Calculated properties

Crystal, Space group, System, Functional, Remark, Result
tetragonal SrPd2Si2(100), I4/mmm, film thickness 10.7 Å, BLYP, -, DOS within ~0.2 eV of EF 0.568 states/eV per atom
IrRh2Zn, I-4m2, "(100) surface, 7.6 Å film", rev-vdW-DF2, -, DOS within ~0.2 eV of EF 1.003 states/eV per atom
Y2IrIn, P4/mmm, "(110) surface, 7.3 Å film", r²SCAN+SOC, -, DOS within ~0.2 eV of EF 0.781 states/eV per atom
Hf3Rh2PdGaAl2, Amm2, "(010) surface, 6.2 Å film", r²SCAN+D3(BJ)-ATM+SOC, -, DOS within ~0.2 eV of EF 0.983 states/eV per atom
tetragonal Co2Ni(100), I4/mmm, film thickness 3.7 Å, DFT-LDA, -, DOS within ~0.2 eV of EF 1.455 states/eV per atom; spin polarization near EF -79.05 %; largest local spin magnetic moment μ_spin 1.854 μB
VPd3, -, "(111) film, about 11 Å thick, with Ni for the outermost Pd", r2SCAN meta-GGA, doubtful: the cell isn't fully relaxed, DOS within ~0.2 eV of EF 0.767 states/eV per atom; spin polarization near EF 68.33 %; largest local spin magnetic moment μ_spin 2.255 μB
monoclinic Ti2IrSi2, C2/m, -, MGGAC, -, DOS within ~0.2 eV of EF 0.624 states/eV per atom
rhombohedral PtNi2Si3, R3m, -, r²SCAN+rVV10, -, DOS within ~0.2 eV of EF 0.399 states/eV per atom
tetragonal titanium monotelluride, P4/nmm, "2D form, 2-layer slab", DFT-LDA, -, DOS within ~0.2 eV of EF 0.901 states/eV per atom
V3Rh2Pt, P4/mmm, "(110) surface, 5.7 Å film", optB88-vdW, -, DOS within ~0.2 eV of EF 1.226 states/eV per atom
SrZn2Sn2, P21/m, -, r²SCAN+SOC, -, DOS within ~0.2 eV of EF 0.197 states/eV per atom
monoclinic NiTa2S6, C2/m, "2D form, 2-layer slab", BEEF-vdW, -, DOS within ~0.2 eV of EF 0.154 states/eV per atom
hexagonal URhIn(10-10), P-62m, film thickness 18.5 Å, DFT (PBEsol), -, DOS within ~0.2 eV of EF 2.118 states/eV per atom; spin polarization near EF 60.18 %; largest local spin magnetic moment μ_spin 1.969 μB
tetragonal Ru3RhAl4(100), I4/mmm, film thickness 6.3 Å, DFT (PBEsol), doubtful, DOS within ~0.2 eV of EF 0.870 states/eV per atom
tetragonal TiPtPdAu(100), I-4m2, film thickness 5.9 Å, r²SCAN+SOC, -, DOS within ~0.2 eV of EF 0.785 states/eV per atom
trigonal LiYCu2P2, P-3m1, -, HISS, -, DOS within ~0.2 eV of EF 0.021 states/eV per atom
Y4ZnAl, -, "(101)-oriented film, about 10 Å thick, with lutetium in place of the outermost yttrium", MS-PBEl, -, DOS within ~0.2 eV of EF 1.065 states/eV per atom
tetragonal BaPdSiGe2, I4mm, -, r²SCAN+SOC, -, DOS within ~0.2 eV of EF 0.377 states/eV per atom
orthorhombic Au2Ag3, Fdd2, -, r2SCAN meta-GGA, -, DOS within ~0.2 eV of EF 0.264 states/eV per atom
tetragonal BaYIn2(110), P4/mmm, film thickness 5.5 Å, r²SCAN+SOC, -, DOS within ~0.2 eV of EF 0.801 states/eV per atom
Y2NBi, P4/nmm, -, r²SCAN+rVV10, -, DOS within ~0.2 eV of EF 0.074 states/eV per atom
rhombohedral YAgAl4Ge2(10-10), R-3m, film thickness 3.6 Å, HSE06 hybrid DFT, -, DOS within ~0.2 eV of EF 0.421 states/eV per atom
MgCu2Zn4, R-3m, "(0001) surface, 6.2 Å film", HSE06 hybrid DFT, doubtful, DOS within ~0.2 eV of EF 0.336 states/eV per atom
MgZrRh, P4/nmm, "(100) surface, 9.7 Å film", r2SCAN meta-GGA, -, DOS within ~0.2 eV of EF 0.585 states/eV per atom
tetragonal RhCo(110), I41/amd, film thickness 6.4 Å, HSE06 hybrid DFT, -, DOS within ~0.2 eV of EF 0.369 states/eV per atom; spin polarization near EF -6.23 %; largest local spin magnetic moment μ_spin 2.486 μB
tetragonal Sc3SnO(100), P4/mbm, film thickness 9.2 Å, MGGAC, -, DOS within ~0.2 eV of EF 0.924 states/eV per atom
orthorhombic Pt5In, Cmmm, -, optB88-vdW, -, DOS within ~0.2 eV of EF 0.933 states/eV per atom
tetragonal Hf4NiGe(100), I422, film thickness 12.9 Å, HSE06 hybrid DFT, -, DOS within ~0.2 eV of EF 0.723 states/eV per atom
trigonal Ta2TiSiC4(11-20), P3m1, film thickness 6.5 Å, DFT (PBEsol), -, DOS within ~0.2 eV of EF 0.398 states/eV per atom
orthorhombic IrCuAl2, Cmme, -, DFT-LDA, -, DOS within ~0.2 eV of EF 0.084 states/eV per atom
tetragonal LaCu2InGe(100), P4/nmm, film thickness 8.5 Å, DFT (PBEsol), -, DOS within ~0.2 eV of EF 0.701 states/eV per atom
trigonal ordered Ba0.5Sr0.5ZnSi0.5Sn0.5(11-20), P3m1, film thickness 6.7 Å, vdW-DF2, -, DOS within ~0.2 eV of EF 0.439 states/eV per atom